Crystal & Space group & System & Method & Transition level above valence band (+1/0) [eV] & Transition level below conduction band (+1/0) [eV] \\
\hline
gallium aluminum arsenide Ga7AlAs8 & F-43m, no. 216 & native gallium interstitial & r²SCAN with HSE06 band edges & 1.46 & 0.01 \\